Simulation summary

Task: estimate the PBEsol+DMFT result for Al11 Co1 (P-3m1).
Answer: highest long-lived on-site d-electron moment in the paramagnetic (PM) phase 0.341 μ_B and largest instantaneous d-electron local moment 1.378 μ_B

Task: estimate the PBEsol+DMFT result for Co1 Cu1 Pt1(1 0 0) surface (I4mm) (10.6 Å thick layer).
Answer: highest long-lived on-site d-electron moment in the paramagnetic (PM) phase 1.735 μ_B, largest instantaneous d-electron local moment 1.920 μ_B and ratio of the quasiparticle effective mass to the band mass 3.349

Q: What does PBEsol+DMFT give for PtNiSi (P4/nmm)?
A: The highest long-lived on-site d-electron moment in the paramagnetic (PM) phase is 0.030 μ_B and the largest instantaneous d-electron local moment is 0.948 μ_B.

Q: What does PBEsol+DMFT give for a neutral vanadium interstitial in Mo3 S6 Se2 V1 (Cm) (24-atom simulation cell)?
A: The highest long-lived on-site d-electron moment in the paramagnetic (PM) phase is 2.664 μ_B and the largest instantaneous d-electron local moment is 2.906 μ_B.

Q: What does PBEsol+DMFT give for VMoN2 (P-6m2)?
A: The highest long-lived on-site d-electron moment in the paramagnetic (PM) phase is 0.147 μ_B, the largest instantaneous d-electron local moment is 1.702 μ_B and the ratio of the quasiparticle effective mass to the band mass is 1.186.

Task: estimate the PBEsol+DMFT result for I replacing S (site 2 of 2) in Ba1 La1 Mn2 S5 (P4/mmm) (1 in every 20 substituted) (remark: not the ground state).
Answer: highest long-lived on-site d-electron moment in the paramagnetic (PM) phase 4.151 μ_B and largest instantaneous d-electron local moment 4.238 μ_B

Q: What does PBEsol+DMFT give for Co substituting for V in rutile VO2 (P42/mnm) (25% Co)?
A: The highest long-lived on-site d-electron moment in the paramagnetic (PM) phase is 0.811 μ_B and the largest instantaneous d-electron local moment is 1.606 μ_B.

Q: What does PBEsol+DMFT give for Ru substituting for Cu (site 2 of 3) in Cu2C3S3 (P-1) (25% Ru)?
A: The highest long-lived on-site d-electron moment in the paramagnetic (PM) phase is 0.354 μ_B and the largest instantaneous d-electron local moment is 1.520 μ_B.

Q: What does PBEsol+DMFT give for Ge replacing Sn in Ag2 Fe1 S4 Sn1 (Fmm2) (1 in every 4 substituted)?
A: The highest long-lived on-site d-electron moment in the paramagnetic (PM) phase is 3.733 μ_B and the largest instantaneous d-electron local moment is 3.799 μ_B.

Task: estimate the PBEsol+DMFT result for a neutral vacant O site (site 6 of 8) in Hf1 Nb1 O8 Ti2 (Pmm2) (24-atom simulation cell).
Answer: highest long-lived on-site d-electron moment in the paramagnetic (PM) phase 0.300 μ_B and largest instantaneous d-electron local moment 1.487 μ_B

Task: estimate the PBEsol+DMFT result for B2 nickel monoaluminide (Pm-3m).
Answer: highest long-lived on-site d-electron moment in the paramagnetic (PM) phase 0.046 μ_B and largest instantaneous d-electron local moment 0.931 μ_B

Task: estimate the PBEsol+DMFT result for As2 Fe4 Y1(1 0 0) surface (P42/mnm) (3.6 Å thick layer).
Answer: highest long-lived on-site d-electron moment in the paramagnetic (PM) phase 2.172 μ_B and largest instantaneous d-electron local moment 2.551 μ_B

Task: estimate the PBEsol+DMFT result for CoPtNi6 (P-6m2).
Answer: highest long-lived on-site d-electron moment in the paramagnetic (PM) phase 1.557 μ_B and largest instantaneous d-electron local moment 1.867 μ_B

Q: What does PBEsol+DMFT give for Sn replacing Nb in Nb1 O1 Sc3 (R-3m) (1 in every 7 substituted)?
A: The highest long-lived on-site d-electron moment in the paramagnetic (PM) phase is 0.277 μ_B and the largest instantaneous d-electron local moment is 1.836 μ_B.

Task: estimate the PBEsol+DMFT result for C3 Cr2 Hf2 (R3m).
Answer: highest long-lived on-site d-electron moment in the paramagnetic (PM) phase 0.329 μ_B and largest instantaneous d-electron local moment 1.966 μ_B

Q: What does PBEsol+DMFT give for Hf1 Ni2 Te3 (C2/m)?
A: The highest long-lived on-site d-electron moment in the paramagnetic (PM) phase is 0.278 μ_B, the largest instantaneous d-electron local moment is 1.013 μ_B and the ratio of the quasiparticle effective mass to the band mass is 1.677.